Simulation summary

Ti_Ga in wurtzite GaN (charge 0, spin 1/2, about Cs symmetry, nucleus: Ga with 4 N at 1.93 to 1.95 Å, 3.23 Å from the atom with the most spin, mean of 2 alike) was studied in r2SCAN on HSE06 geometries, where its nuclear quadrupole coupling constant (NQCC) of gallium-69 equals 2.99 MHz and its Voronoi spin population of the atom equals 0.008 electrons.